Cd2PCl (R3m), (11-20) surface, 8.6 Å film
functional: GGA-PBEsol
mean distance to the nearest neighbour: 2.486 Å
distance between the film's outermost nuclei: 7.388 Å
shortest distance between two atoms: 2.409 Å

monoclinic ordered ZnS0.75Se0.25 (Cm), (010) slab, 5.8 Å film
functional: GGA-PBEsol
mean distance to the nearest neighbour: 2.283 Å
distance between the film's outermost nuclei: 4.302 Å
shortest distance between two atoms: 2.236 Å

monoclinic Co2SbAsS2 (P21), (001) slab, 17.2 Å film
functional: GGA-PBE
mean distance to the nearest neighbour: 2.300 Å
distance between the film's outermost nuclei: 15.96 Å
shortest distance between two atoms: 2.145 Å

TiSi (Cmmm), (100) surface, 9.1 Å film
functional: GGA-PBE
mean distance to the nearest neighbour: 2.636 Å
distance between the film's outermost nuclei: 7.372 Å
shortest distance between two atoms: 2.610 Å